Formula & Symmetry & Functional & Atomic volume [Å³/atom] \\
\hline
K4Ba2SnP4 & Cc & r2SCAN+rVV10 & 32.3 \\